DFT results

tetragonal NiNbSi (I4/mmm), lattice parameters set to ZrNiSi values
functional: GGA-PBEsol
resistivity from phonons at 300 K (in the basal plane): 45.64 μΩ cm
resistivity from phonons at 300 K (along c): 26.85 μΩ cm
electron-phonon coupling constant λ: 0.308
electrons' mean free path at 300 K: 4.186 nm

monoclinic ordered Cd$_{0.6}$Zn$_{0.4}$S$_{0.2}$Te$_{0.8}$ (Cm)
functional: DFT-LDA
hole mass (harmonic mean over directions): 0.137 m_e

Ag2GaTlO4 (P-3m1)
functional: GGA-PBEsol
elastic constant C33: 356.5 GPa
elastic constant C44: 7.93 GPa
Poisson's ratio (Hill average): 0.402

MgSc2O4 (R3m)
functional: PET-OMat-S (machine-learned potential)
remark: without LO-TO splitting
highest zone-center phonon: 652 cm-1

orthorhombic ordered In$_{0.25}$Al$_{0.75}$N (Amm2), -2.4% uniaxial deformation along [100]
functional: GGA-PBEsol
energy relative to the unstrained cell: 5.678 meV/atom
uniaxial stress, positive in tension: -6.549 GPa

monoclinic Sn$_3$Tl$_7$ (C2/m)
functional: GGA-PBEsol
volume: 28.0 Å³/atom

trigonal Hg$_4$Mg$_2$Se$_5$Te (P3m1), lattice parameters set to Mg$_2$Cd$_4$Se$_5$Te values
functional: GGA-PBEsol
lowest optical phonon at the zone centre (negative if imaginary): 14.52 cm⁻¹

monoclinic PdSeO$_4$ (C2/c), lattice parameters set to PdSO$_4$ values
functional: optB86b-vdW
computed band gap: 1.43 eV